Calculated properties

compound  system  functional  remark  binding energy (positive if bound) relative to 2 separate atoms of interstitial F 4.7 Å into the amorphous SiO2 (Fermi level at the VBM of monoclinic HfO2) [eV]
defect complex V_O + 2 F near the heterointerface of a monoclinic HfO<sub>2</sub>(001) film on amorphous SiO<sub>2</sub>  0.2 Å into the monoclinic HfO2 from interface 1  hybrid DFT (HSE06)  one site in one model; the defect moves or rebonds away from this site; includes a wider rearrangement of the stack; not checked against measurements  3.28